Mn1 Na2 O4 Si1 (Pc, No. 7); r2SCAN+U and HSE06; elastic stiffness C44: 36.2 GPa; elastic stiffness C55: 40.0 GPa; elastic stiffness C66: 23.7 GPa; elastic stiffness C15: -0.5 GPa; elastic stiffness C25: -1.5 GPa; elastic stiffness C35: 0.8 GPa
β-SnB₄O₇; r2SCAN; elastic stiffness C44: 103 GPa; elastic stiffness C55: 131 GPa; elastic stiffness C66: 127 GPa
Ca3 Hf4 O12 Sr1 (Pm, No. 6); r2SCAN; elastic stiffness C11: 282 GPa; elastic stiffness C12: 92.2 GPa; elastic stiffness C13: 123 GPa; elastic stiffness C22: 312 GPa; elastic stiffness C23: 93.8 GPa; elastic stiffness C33: 310 GPa
As4 Ba1 Sr2 (Fdd2, No. 43); r2SCAN+rVV10 and r2SCAN; elastic stiffness C11: 64.3 GPa; elastic stiffness C12: 28.5 GPa; elastic stiffness C13: 19.1 GPa; elastic stiffness C22: 82.0 GPa; elastic stiffness C23: 23.5 GPa; elastic stiffness C33: 73.9 GPa
Cl1 Mn2 O4 P1 (Pna2₁, No. 33); r2SCAN+U and HSE06; elastic stiffness C11: 135 GPa; elastic stiffness C12: 62.5 GPa; elastic stiffness C13: 52.7 GPa; elastic stiffness C22: 108 GPa; elastic stiffness C23: 55.4 GPa; elastic stiffness C33: 119 GPa
Al1 Co2 Sb1 Ta2 (I4̄2d, No. 122); r2SCAN; elastic stiffness C11: 345 GPa; elastic stiffness C12: 106 GPa; elastic stiffness C13: 104 GPa; elastic stiffness C33: 338 GPa; elastic stiffness C44: 96.5 GPa; elastic stiffness C66: 97.5 GPa
As4 Sr3 (Fdd2, No. 43); r2SCAN+rVV10 and r2SCAN; elastic stiffness C44: 26.4 GPa; elastic stiffness C55: 21.9 GPa; elastic stiffness C66: 29.7 GPa
MgGaAlTe4 (I-4); r2SCAN+rVV10 and r2SCAN; elastic stiffness C11: 47.0 GPa; elastic stiffness C12: 20.1 GPa; elastic stiffness C13: 27.5 GPa; elastic stiffness C33: 46.1 GPa; elastic stiffness C44: 26.2 GPa; elastic stiffness C66: 21.2 GPa
Ru3 Sb2 Zr2 (R3m, No. 160); r2SCAN; elastic stiffness C11: 307 GPa; elastic stiffness C12: 122 GPa; elastic stiffness C13: 120 GPa; elastic stiffness C33: 287 GPa; elastic stiffness C44: 87.9 GPa; elastic stiffness C14: 5.4 GPa
La3 O12 Sc4 Y1 (Pm, No. 6); r2SCAN; elastic stiffness C11: 293 GPa; elastic stiffness C12: 115 GPa; elastic stiffness C13: 125 GPa; elastic stiffness C22: 262 GPa; elastic stiffness C23: 110 GPa; elastic stiffness C33: 278 GPa
Mg4P6N12Te (I-43m); r2SCAN; elastic stiffness C11: 226 GPa; elastic stiffness C12: 117 GPa; elastic stiffness C44: 92.3 GPa
Cu1 P1 Pt1 S2 (Cmc2₁, No. 36); r2SCAN; elastic stiffness C11: 209 GPa; elastic stiffness C12: 110 GPa; elastic stiffness C13: 65.7 GPa; elastic stiffness C22: 201 GPa; elastic stiffness C23: 67.7 GPa; elastic stiffness C33: 274 GPa